DFT results

crystal; symmetry; case; method; remark; local magnetic moment of the Ti defect atom along the cell's [μB]
cubic Au; Fm-3m; substitutional titanium; GGA-PBEsol; it's magnetic in only some functionals; 0.00